- IrO2 [P42/mnm], dilute Al solute: DFT-r2SCAN (remark: it replaces Ir) ΔH_soln (at solute saturation) 0.34 eV, volume change ΔV -5.1 Å³ per solute atom
- cubic TaC, dilute substitutional magnesium impurity at the tantalum site (MgTa): DFT-r2SCAN ΔH_soln (at solute saturation) -0.29 eV, volume change ΔV -0.2 Å³ per solute atom
- tetragonal Ir3Si [No. 140], dilute Sr impurity: DFT-r2SCAN (remark: it replaces Ir) ΔH_soln (at solute saturation) 4.69 eV, volume change ΔV 13.8 Å³ per solute atom
- δ-WN [No. 187], dilute substitutional oxygen impurity at the nitrogen site (ON): DFT-r2SCAN ΔH_soln (at solute saturation) 2.05 eV, volume change ΔV 2.3 Å³ per solute atom
- orthorhombic WFeB [No. 62], dilute substitutional oxygen impurity at the boron site (OB): DFT-r2SCAN ΔH_soln (at solute saturation) 4.21 eV, volume change ΔV 3.8 Å³ per solute atom
- hexagonal MoP, dilute Ti impurity: DFT-r2SCAN (remark: it replaces Mo) ΔH_soln (at solute saturation) 0.24 eV, volume change ΔV 1.3 Å³ per solute atom
- BaNi2Ge2 [Pnma], dilute P solute: DFT-r2SCAN (remark: it replaces Ge) ΔH_soln (at solute saturation) 0.07 eV, volume change ΔV -3.9 Å³ per solute atom
- rhombohedral Sc8C4N [No. 166], dilute Pt impurity: DFT-r2SCAN (remark: it replaces N) ΔH_soln (at solute saturation) 0.98 eV, volume change ΔV 22.5 Å³ per solute atom
- FeB-type HfSi [Pnma], dilute P solute: DFT-r2SCAN (remark: it replaces Si) ΔH_soln (at solute saturation) 0.92 eV, volume change ΔV -1.9 Å³ per solute atom
- tetragonal V8N [No. 136], dilute Al impurity: DFT-r2SCAN (remark: it replaces V) ΔH_soln (at solute saturation) 0.55 eV, volume change ΔV 1.5 Å³ per solute atom
- TiAl3 [I4/mmm], dilute Mn solute: DFT-r2SCAN (remark: it replaces Ti) ΔH_soln (at solute saturation) 0.44 eV, volume change ΔV -3.3 Å³ per solute atom, impurity magnetic moment 3.2 μ_B
- YNi2Si [Pnma], dilute B solute on Si's site: DFT-r2SCAN ΔH_soln (at solute saturation) 0.88 eV, volume change ΔV -8.4 Å³ per solute atom
- 1T-TiTe2 [P-3m1], dilute Mn solute: r2SCAN+rVV10 (remark: it replaces Ti) ΔH_soln (at solute saturation) 0.24 eV, volume change ΔV 2.1 Å³ per solute atom, impurity magnetic moment 3.6 μ_B
- hexagonal Sb2Te [P-3m1], dilute Mn solute: r2SCAN+rVV10 (remark: it replaces Sb) ΔH_soln (at solute saturation) -0.12 eV, volume change ΔV -12.6 Å³ per solute atom, impurity magnetic moment 4.4 μ_B
- tetragonal Pt2Si [No. 139], dilute Fe impurity: DFT-r2SCAN (remark: it replaces Si) ΔH_soln (at solute saturation) 0.45 eV, volume change ΔV 2.4 Å³ per solute atom, impurity magnetic moment 3.5 μ_B
- tetragonal ZrCuSiAs [No. 129], dilute Ba impurity: DFT-r2SCAN (remark: it replaces Zr) ΔH_soln (at solute saturation) 4.00 eV, volume change ΔV 22.4 Å³ per solute atom